DFT results

Fe4Co4N (I4/mmm), +1.2% shear strain between [110] and [001]; MACE-MPA-0 (machine-learned potential); elastic strain energy: 0.637 meV atom⁻¹; τ_shear: 1.552 GPa
rhombohedral bismuth nickelate (No. 161), +2% strain applied along the [0001] axis; r2SCAN; elastic strain energy: 1.922 meV atom⁻¹; uniaxial stress (+ tensile, − compressive): 3.128 GPa
tetragonal Nb5Mo (No. 123), shear strain of +3.6% between the [001] and [110] directions; MACE-MPA-0 (machine-learned potential); elastic strain energy: -0.112 meV atom⁻¹; τ_shear: 0.019 GPa
SiSn (Cm), -0.5% biaxial strain in the (001) plane; PBEsol; elastic strain energy: 0.544 meV atom⁻¹; avg. in-plane stress (+ = tension): -0.595 GPa
monoclinic Pd3Co2In2 (No. 12), (100)-plane biaxial strain: -1.5%; PET-OMat-S (machine-learned potential); elastic strain energy: 2.688 meV atom⁻¹; avg. in-plane stress (+ = tension): -1.916 GPa
orthorhombic strontium pyroniobate (No. 36), (001)-plane biaxial strain: -4.5%; r2SCAN; elastic strain energy: 33.68 meV atom⁻¹; avg. in-plane stress (+ = tension): -8.407 GPa; harmonic mean of the directional hole effective masses: 2.989 mₑ
tetragonal Au5Al (No. 123), (001)-plane biaxial strain: +1.6%; optB88-vdW (remark: doubtful); elastic strain energy: 2.828 meV atom⁻¹
tetragonal Pb2Cd2SnS5 (No. 107), (110)-plane biaxial strain: +1%; PBEsol; elastic strain energy: 1.777 meV atom⁻¹; avg. in-plane stress (+ = tension): 1.330 GPa
Ta2RhAuCo2Cd2 (P-4m2), +3% biaxial strain in the (110) plane, other dimensions held; PET-OMat-S (machine-learned potential); elastic strain energy: 30.36 meV atom⁻¹; avg. in-plane stress (+ = tension): 9.412 GPa
hexagonal Y6CoBiSb (No. 174), (10-10) plane strained biaxially by +3%, remaining dimensions unchanged; PBEsol; elastic strain energy: 19.33 meV atom⁻¹; avg. in-plane stress (+ = tension): 3.698 GPa
LiNbO3-type zinc metastannate, (11-20) plane strained biaxially by +1.5%, remaining dimensions unchanged; PET-OMat-S (machine-learned potential); elastic strain energy: 5.812 meV atom⁻¹; avg. in-plane stress (+ = tension): 5.085 GPa
L10 PtFe, (001) plane strained biaxially by +1.6%, remaining dimensions unchanged; PET-OMat-S (machine-learned potential) (remark: not the ground state); elastic strain energy: 7.342 meV atom⁻¹; avg. in-plane stress (+ = tension): 0.483 GPa
tetragonal Ta4VMn5 (No. 123), (001) plane strained biaxially by +2%, remaining dimensions unchanged; PET-OMat-S (machine-learned potential); elastic strain energy: 18.29 meV atom⁻¹; avg. in-plane stress (+ = tension): 10.15 GPa
tetragonal Mn5Ga2Ge (No. 119), (001)-plane biaxial strain: +1%; MACE-MPA-0 (machine-learned potential) (remark: not the ground state); elastic strain energy: 0.848 meV atom⁻¹; avg. in-plane stress (+ = tension): 1.017 GPa
monoclinic LaYTa2O8 (No. 3), shear strain of +1.2% between the [010] and [001] directions; r2SCAN; elastic strain energy: 0.397 meV atom⁻¹; τ_shear: 0.778 GPa
PbGeSi4N8 (I-4), +4.5% shear strain between [100] and [001]; PBEsol; elastic strain energy: 9.689 meV atom⁻¹; τ_shear: 6.317 GPa
α-nickel molybdate, (100)-plane biaxial strain: +0.8%; SevenNet-l3i5 (machine-learned potential); elastic strain energy: 0.806 meV atom⁻¹; avg. in-plane stress (+ = tension): 1.254 GPa
trigonal Ga2InPAs2 (No. 156), (0001)-plane biaxial strain: -3%; PBEsol; elastic strain energy: 21.01 meV atom⁻¹; avg. in-plane stress (+ = tension): -4.891 GPa
tetragonal Ti4NbCo5 (No. 123), (100)-plane biaxial strain: -0.8%; SevenNet-0 (machine-learned potential); elastic strain energy: 0.229 meV atom⁻¹; avg. in-plane stress (+ = tension): -0.315 GPa
monoclinic Au2CuSn4 (No. 12), (010)-plane biaxial strain: +3%; PET-OMat-S (machine-learned potential); elastic strain energy: 6.840 meV atom⁻¹; avg. in-plane stress (+ = tension): 1.490 GPa
ScSiSe3 (R-3), +1.5% biaxial strain in the (0001) plane; PET-MAD-S 1.6+D3(BJ) (machine-learned potential); elastic strain energy: 4.111 meV atom⁻¹; avg. in-plane stress (+ = tension): 1.783 GPa
rhombohedral Pd2Co3Ni2 (No. 160), (11-20) plane strained biaxially by -3%, remaining dimensions unchanged; EAM (force field); elastic strain energy: 29.57 meV atom⁻¹; avg. in-plane stress (+ = tension): -14.01 GPa
trigonal barium zincate (No. 152), +2% strain applied along the [0001] axis; r2SCAN (remark: doubtful: differences from other cells or methods may come from unequal k-meshes, smearings or other settings); elastic strain energy: 1.849 meV atom⁻¹
Bi2Se (P-3m1), +2.25% shear strain between [11-20] and [1-100]; rev-vdW-DF2 (remark: doubtful: the k-mesh, or the interpolation on it, may be too coarse); elastic strain energy: 1.276 meV atom⁻¹; τ_shear: 0.501 GPa
Cu4ZnHgGe2S2Se6 (Cm), +1.5% biaxial strain in the (001) plane; GAM; elastic strain energy: 2.660 meV atom⁻¹; avg. in-plane stress (+ = tension): 1.319 GPa
orthorhombic Ti2Pt3Ni3 (No. 47), -0.5% strain applied along the [010] axis; r2SCAN; elastic strain energy: 0.308 meV atom⁻¹; uniaxial stress (+ tensile, − compressive): -1.212 GPa
monoclinic Cd2As3I (No. 15), (010)-plane biaxial strain: +2%; PET-OMAD-S+D3(BJ) (machine-learned potential); elastic strain energy: 3.625 meV atom⁻¹; avg. in-plane stress (+ = tension): 1.177 GPa
tetragonal Sc4ZrAg (No. 123), (001)-plane biaxial strain: +0.8%; MACE-MPA-0 (machine-learned potential); elastic strain energy: 0.577 meV atom⁻¹; avg. in-plane stress (+ = tension): 0.494 GPa
trigonal Ga4NP3 (No. 156), -1% strain applied along the [1-100] axis; LDA; elastic strain energy: 0.717 meV atom⁻¹; uniaxial stress (+ tensile, − compressive): -1.337 GPa
rutile GeO2 (P42/mnm), +1% uniaxial strain along [100], other dimensions held; rigid-ion Morse (force field); elastic strain energy: 1.249 meV atom⁻¹; uniaxial stress (+ tensile, − compressive): 4.213 GPa
triclinic Sc2W2BC2 (No. 1), (001)-plane biaxial strain: +1.6%; SevenNet-l3i5 (machine-learned potential); elastic strain energy: 6.695 meV atom⁻¹; avg. in-plane stress (+ = tension): 4.839 GPa
Mg4WTe3O16 (C2), -2% biaxial strain in the (001) plane; r2SCAN; elastic strain energy: 8.616 meV atom⁻¹; avg. in-plane stress (+ = tension): -6.173 GPa